Calculated properties

Crystal  Symmetry  Case  Theory  Remark  Substitution energy [eV]
Bi2Sb2S3Te3  -  Cd substituting for Bi in a sheet, sublattice concentration 1/4  DFT (PBEsol)  doubtful  0.24
GeSi3C  R3m  Al substituting for Si (site 3 of 6), sublattice concentration 1/18  DFT-LDA  doubtful: it includes the strain energy of another functional's geometry  1.12